Calculated properties

compound	space group	case	method	remark	result
zincblende AlP	F-43m, #216	Cl dopant on a P site (Cl(P)), defect charge +2, concentration 1e20 cm⁻³, carrier-phonon scattering not included	HSE06 (partly with r2SCAN force constants) + T-matrix and Boltzmann transport	the same calculation in r2SCAN missed its lab check on dopants that give free carriers; the defect's scattering is probably a little low	reduction of the lattice thermal conductivity at 300 K 52 %; added thermal resistivity at 300 K 10 m K/kW
CoCl2(10-14)	-	top Co atom (originally bonded to 5 Cl) carrying 1 HCOO (the surface has 1 Cl fewer), surface area of 1.49 nm² per cell	r2SCAN+rVV10	-	Bader charge of the Co atom 1.26 e; total Bader charge of the ligands -0.71 e; outward displacement of the Co atom 0.19 Å; length of the Co atom's shortest bond to the surface 2.28 Å; number of the Co atom's remaining bonds to the surface 3